beta-Si3N4 (P63/m), K on Si's site, charge -3, K relaxed off the site, like an interstitial beside a vacancy, no free-carrier scattering, 1e20 defects/cm³, averaged over directions
functional: PBEsol (partly with r²SCAN force constants) + T-matrix and Boltzmann transport
remark: the same calculation in r2SCAN missed its lab check on dopants that give free carriers; the defect's scattering is probably a little low; this method makes the pure crystal's conductivity far too high; rough, as a distortion around the defect is nearly unstable
defect-induced thermal resistivity at room temperature: 9.7 m K/kW